DFT results

## LaPd2Ge2 (100) surface (I4/mmm), slab thickness = 6.5 Å
GGA-PBE results
E_vac − EF: 3.75 eV

## ZrTaNb2N4 (11-20) surface (P3m1), slab thickness = 6.0 Å
GGA-PBEsol results
E_vac − EF: 3.89 eV

## IrCu5Al4 (010) surface (C2/m), slab thickness = 4.0 Å
r²SCAN results
E_vac − EF: 4.52 eV

## GeSiCSn (11-20) surface (P3m1), slab thickness = 5.6 Å
rev-vdW-DF2 results
E_vac − EF: 4.78 eV

## W2B (101) surface (I4/mcm), slab thickness = 3.6 Å
GGA-PBEsol results
E_vac − EF: 4.16 eV

## Zr4CN3 (010) surface (C2/m), slab thickness = 8.1 Å
GGA-PBEsol results
E_vac − EF: 2.85 eV

## RuCoAl4 (11-20) surface (R-3m), slab thickness = 6.1 Å
MS2 results
E_vac − EF: 4.45 eV

## Ba2Li2CS (11-20) surface (P-6m2), slab thickness = 4.1 Å
r²SCAN results
E_vac − EF: 2.08 eV

## InSb (010) surface (Pmmn), slab thickness = 17.5 Å
DFT-LDA results
E_vac − EF: 4.42 eV
measured: InSb (F-43m): work function 4.77 eV (300 K, photoelectric emission)

## Nb2AsP (Pc), (010) surface, 9.6 Å film
GGA-PBEsol results
E_vac − EF: 4.02 eV

## NiB (Cmcm), (001) surface, 7.4 Å film
DFT-LDA results
E_vac − EF: 5.49 eV

## MnNbP2 (10-10) surface (P-3m1), slab thickness = 5.6 Å
GGA-PBEsol results
E_vac − EF: 4.93 eV

## NbSSe (P-3m1), 2D sheet, 2 ML
PBE+D3(BJ) results
E_vac − EF: 5.60 eV

## Co2Al5 (100) surface (C2/m), slab thickness = 8.4 Å
WC results
E_vac − EF: 4.19 eV

## Hf2ZrS3Se3, neutral vacancy on the sulfur sublattice (V_S) (next to 1 Hf and 2 Zr) in a sheet, cell size N_atoms = 27
GGA-PBE results
E_vac − EF: 4.89 eV

## rock-salt TiC (Fm-3m), (110) surface, 9.1 Å film
rSCAN results
E_vac − EF: 3.93 eV
measured: work function 3.7 eV ((110) face)

## Zr3CN2 (010) surface (Immm), slab thickness = 4.6 Å
optB88-vdW results
E_vac − EF: 2.46 eV

## FeSb2 (Pnnm), (001) surface, 4.7 Å film
GGA-PBEsol results
remark: doubtful
E_vac − EF: 4.39 eV

## TiWMoNi (110) surface (F-43m), slab thickness = 8.7 Å
GGA-PBE results
E_vac − EF: 4.58 eV

## MoTe2, arsenic substitutional on tellurium (As_Te) in a sheet, As doping level: 12.5%
GGA-PBE results
remark: doubtful
E_vac − EF: 5.03 eV

## VWSi4 (110) surface (C2/m), slab thickness = 8.9 Å
GGA-PBE results
E_vac − EF: 4.93 eV

## HfTaC2 (110) surface (P4/mmm), slab thickness = 9.0 Å
GGA-PBEsol results
E_vac − EF: 3.53 eV

## CoTiO3 (0001) surface (R-3), slab thickness = 4.7 Å
PBEsol+U results
remark: doubtful: the cells may be in different spin or electronic states, so their differences needn't come from the stated change
E_vac − EF: 5.48 eV

## VMoC (100) surface (I-4m2), slab thickness = 8.3 Å
r²SCAN results
E_vac − EF: 4.30 eV

## TiAl4 (100) surface (C2/m), slab thickness = 10.8 Å
DFT-LDA results
E_vac − EF: 4.59 eV

## NaCl-type LuBi (001) surface, slab thickness = 9.3 Å
DFT-LDA results
remark: doubtful
E_vac − EF: 4.15 eV

## NbAs2 (100) surface (C2/m), slab thickness = 12.3 Å
DFT-LDA results
E_vac − EF: 4.92 eV

## TiTaSi4, (110) film, about 8 Å thick (on the ordered crystal's own axes)
GGA-PBEsol results
E_vac − EF: 4.29 eV

## MoPt2-type VPt2 (001) surface (Immm), slab thickness = 4.2 Å
GGA-PBE results
E_vac − EF: 5.47 eV

## rock-salt LaSb (Fm-3m), (001) surface, 9.8 Å film
GGA-PBE results
E_vac − EF: 3.71 eV

## α′-CoFe (110) surface, slab thickness = 8.0 Å
GGA-PBEsol results
E_vac − EF: 4.94 eV

## CoI2 (P-3m1), sheet, 1 layer
rev-vdW-DF2 results
E_vac − EF: 4.79 eV